Calculated properties

ordered Hf₀.₅Ti₀.₅Si₂ (F222, no. 22), (110) surface plane, 8.4 Å film by GGA-PBE => density of states within about 0.2 eV of the Fermi energy 0.578 states/eV per atom
Rh (Fm3̄m, no. 225), (110) surface plane, 5.3 Å film by GGA-PBE => density of states within about 0.2 eV of the Fermi energy 2.318 states/eV per atom
AuAl, (100) film, about 13 Å thick, with Tl for the outermost Al by GGA-PBEsol => density of states within about 0.2 eV of the Fermi energy 0.378 states/eV per atom
rock-salt InN (Fm3̄m, no. 225) by LDA => density of states within about 0.2 eV of the Fermi energy 0.041 states/eV per atom